Relaxed structures from a DFT study of the aqueous cleavage of the Si-O bond of Si(OH)3-OSiH3 (a cluster model of SiO2) by H3PO4; 1 further explicit water

They can include metastable forms and fragments. Learned potentials proposed many of the starting structures.

The reactants' complex (11 H, 9 O, 1 P and 2 Si atoms, singlet), relaxed in B3LYP-D4 in a continuum of water:
23
pbc="F F F"
O -0.383 -0.811 -1.07
Si 1.057 -0.166 -0.593
O 0.549 1.319 -0.096
O 1.765 -1.011 0.595
O 2.117 -0.087 -1.8
Si 2.605 0.414 -3.295
O -2.024 0.411 2.541
P -2.785 0.756 1.207
O -1.989 1.915 0.488
O -2.696 -0.516 0.275
O -4.178 1.159 1.469
O -0.045 -1.355 2.605
H -0.389 -1.674 -1.513
H -1.031 1.727 0.278
H 1.196 -1.188 1.385
H 2.564 1.893 -3.357
H 3.989 -0.068 -3.502
H 1.705 -0.16 -4.323
H -1.265 -0.248 2.509
H 1.161 1.896 0.387
H -1.844 -0.649 -0.227
H 0.349 -1.313 3.493
H -0.428 -2.246 2.543

The products' complex (11 H, 9 O, 1 P and 2 Si atoms, singlet), relaxed in B3LYP-D4 in a continuum of water:
23
pbc="F F F"
O 1.401 -1.498 -0.256
Si 0.953 -1.478 1.304
O -0.593 -1.953 1.55
O 1.941 -2.416 2.178
O -0.167 0.434 -1.593
Si -0.302 0.657 -3.246
O 1.462 2.439 2.623
P 0.731 1.613 1.65
O -0.822 1.827 1.75
O 1.185 1.925 0.175
O 0.966 0.069 1.872
O -2.108 0.07 0.233
H -1.9 -0.778 0.679
H -0.849 -2.867 1.352
H 2.902 -2.36 2.062
H 1.081 0.838 -3.733
H -1.121 1.858 -3.534
H -0.926 -0.534 -3.868
H 0.924 -0.895 -0.869
H -1.395 1.221 1.187
H 0.701 1.44 -0.553
H -3.067 0.088 0.088
H -0.994 0.3 -1.055

An intermediate (11 H, 9 O, 1 P and 2 Si atoms, singlet), relaxed in B3LYP-D4 in a continuum of water:
23
pbc="F F F"
O -0.245 -0.571 1.675
Si -0.633 -0.325 0.052
O -0.792 -1.604 -1.001
O -0.588 1.265 -0.549
O -2.319 -0.234 0.357
Si -3.661 -1.038 -0.107
O 3.068 1.327 0.085
P 2.515 -0.026 0.421
O 2.289 -0.224 1.971
O 3.626 -1.074 -0.005
O 1.202 -0.367 -0.281
O 1.361 2.75 -1.062
H -1.006 -0.566 2.273
H 0.04 -1.927 -1.374
H -1.455 1.699 -0.544
H -3.881 -0.954 -1.575
H -3.609 -2.474 0.274
H -4.826 -0.417 0.574
H 1.527 2.786 -2.021
H 1.307 -0.388 2.134
H 3.426 -2.001 0.216
H 2.145 2.21 -0.613
H 0.509 2.155 -0.901

An intermediate (11 H, 9 O, 1 P and 2 Si atoms, singlet), relaxed in B3LYP-D4 in a continuum of water:
23
pbc="F F F"
O -0.283 -0.495 1.591
Si -0.724 -0.304 -0.025
O -0.832 -1.63 -1.017
O -0.63 1.238 -0.678
O -2.396 -0.231 0.289
Si -3.722 -1.128 -0.039
O 3.112 1.272 -0.001
P 2.483 -0.085 0.362
O 2.228 -0.192 1.903
O 3.636 -1.09 0.002
O 1.2 -0.372 -0.377
O 1.463 2.89 -0.923
H -1.024 -0.47 2.215
H 0.01 -1.95 -1.371
H -1.492 1.68 -0.701
H -4.001 -1.186 -1.498
H -3.585 -2.519 0.467
H -4.883 -0.494 0.636
H 1.628 3.071 -1.862
H 1.23 -0.318 2.049
H 3.494 -2.013 0.278
H 2.445 1.998 -0.405
H 0.64 2.327 -0.894

An intermediate (11 H, 9 O, 1 P and 2 Si atoms, singlet), relaxed in B3LYP-D4 in a continuum of water:
23
pbc="F F F"
O 1.069 1.438 -2.565
Si 0.249 0.411 -0.903
O 1.803 0.138 -0.405
O -0.383 -0.514 -2.101
O -0.381 1.884 -0.585
Si -1.39 2.524 0.557
O -0.449 -0.386 0.47
P -1.117 -1.759 0.765
O -0.151 -2.55 1.699
O -2.33 -1.483 1.75
O -1.527 -2.456 -0.485
O 2.289 -1.828 1.448
H 1.608 0.935 -3.199
H 2.531 0.451 -0.96
H -0.871 -1.3 -1.769
H -1.588 3.948 0.201
H -2.695 1.822 0.551
H -0.78 2.429 1.904
H 2.639 -1.431 2.261
H 2.212 -1.082 0.803
H -3.137 -1.165 1.31
H 1.557 2.258 -2.38
H 0.843 -2.284 1.633

An intermediate (11 H, 9 O, 1 P and 2 Si atoms, singlet), relaxed in B3LYP-D4 in a continuum of water:
23
pbc="F F F"
O -0.915 -1.175 -0.154
Si -0.135 0.219 -0.628
O 0.727 0.301 -2.03
O -0.132 1.466 0.478
O 1.499 -0.443 0.115
Si 2.981 -0.678 -0.687
O -2.76 2.094 0.465
P -3.013 1.096 -0.748
O -4.046 1.624 -1.658
O -3.467 -0.293 -0.12
O -1.614 0.836 -1.372
O 1.408 -1.03 2.582
H -0.423 -1.833 0.358
H 0.259 0.637 -2.808
H 0.581 1.509 1.131
H 3.873 -1.198 0.374
H 3.484 0.611 -1.197
H 2.819 -1.677 -1.758
H -1.815 2.055 0.76
H 1.467 -0.693 1.12
H -2.681 -0.873 0.049
H 1.24 -1.977 2.721
H 0.662 -0.576 3.009
